formula	space group	system	method	remark	result
monoclinic hafnia	-	point defect Fe_Hf, ground-state structure at each charge state q	DFT (r2SCAN)	the supercell may bias an open shell's anisotropy; not checked against measurements	∂E^f/∂ε_biax, (001) plane, tensile ε > 0, q = -1, EF = VBM 38 meV/%; formation energy change per unit tensile strain under [100] uniaxial stress, q = -1, EF at the valence band maximum -27 meV/%
α-aluminum oxide	#167	point defect Ru_Al, ground-state structure at each charge state q	hybrid DFT (HSE06)	the supercell may bias an open shell's anisotropy; not checked against measurements	slope of the defect formation energy versus biaxial strain in the (001) plane (tensile positive) for charge state 0 -159 meV/%; strain derivative of the defect formation energy under uniaxial tension along [100], charge state 0 -56 meV/%